We ran HSE on Ru_Si in 4H-carborundum (4H polytype, charge +1, spin 1/2, on the hexagonal site of Si, about C1 symmetry, nucleus: Si with 4 C at 1.87 to 1.90 Å, 3.11 Å from the atom with the most spin) (remark: sensitive to the k-mesh; rough, as it's sensitive to the k-mesh; the isotropic part lacks core polarization) and found that its ²⁹Si principal hyperfine coupling constant (smallest in magnitude) is -12.8 MHz, its ²⁹Si A-tensor principal component of second-largest magnitude is -13.2 MHz and its silicon-29 hyperfine interaction along the principal axis of strongest coupling is -20.0 MHz.